{"formula": "cubic boron nitride (BN)", "sg": "F-43m, No. 216", "case": "substitutional Ti impurity at the B site (TiB), charge -1, spin 1, about Td symmetry, nucleus: B with 4 N at 1.56 to 1.57 Å, 4.42 Å from the atom with the most spin, mean of 24 alike", "xc": "HSE06 hybrid DFT", "¹¹B quadrupolar coupling constant CQ [MHz]": -0.09, "atomic spin population (Voronoi partitioning) [electrons]": 0.001}
{"formula": "4H-silicon carbide", "case": "B-C pair (BSi–CSi), 4H polytype, charge 0, spin 1/2, on the quasi-cubic site of Si and the quasi-cubic site of Si, about C1 symmetry, nucleus: B with 3 C at 1.64 Å, part of the defect, 2.64 Å from the atom with the most spin", "xc": "HSE06 hybrid DFT", "¹¹B quadrupolar coupling constant CQ [MHz]": 4.09, "η_EFG": 0.02, "atomic spin population (Voronoi partitioning) [electrons]": 0.023, "Np↑ − Np↓ in the atom's PAW sphere [electrons]": 0.001}